First-principles data

CoAg$_4$F$_7$ (space group P-1) by r²SCAN+U → hydrostatic pressure coefficient of the energy gap -99.0 meV/GPa, calculated hydrostatic deformation potential of the gap (dE_g/dlnV) 4.13 eV, calculated direct band gap deformation potential ∂E$_g$,dir/∂ln V 4.04 eV, logarithmic volume derivative of the magnetic moment 0.14, bulk modulus B 41.7 GPa
ordered Cs$_2$Se$_{0.5}$S$_{0.5}$ (space group P4/mmm) by r²SCAN+rVV10 → hydrostatic pressure coefficient of the energy gap 124 meV/GPa, calculated hydrostatic deformation potential of the gap (dE_g/dlnV) -1.92 eV, calculated direct band gap deformation potential ∂E$_g$,dir/∂ln V -1.81 eV, bulk modulus B 15.6 GPa
orthorhombic AISe by r²SCAN+rVV10 → hydrostatic pressure coefficient of the energy gap 19.9 meV/GPa, calculated hydrostatic deformation potential of the gap (dE_g/dlnV) -1.05 eV, calculated direct band gap deformation potential ∂E$_g$,dir/∂ln V -1.05 eV, bulk modulus B 53.0 GPa; vs experimental value: AgInSe2 (I-42d): pressure slope of the gap = 27 meV/GPa (300 K, absorption); AgInSe2 (chalcopyrite, I-42d): bulk modulus = 42 GPa
HfZn$_2$O$_4$ (space group C2/m) by DFT (r2SCAN) → hydrostatic pressure coefficient of the energy gap 16.4 meV/GPa, calculated hydrostatic deformation potential of the gap (dE_g/dlnV) -1.39 eV, calculated direct band gap deformation potential ∂E$_g$,dir/∂ln V -1.39 eV, bulk modulus B 84.8 GPa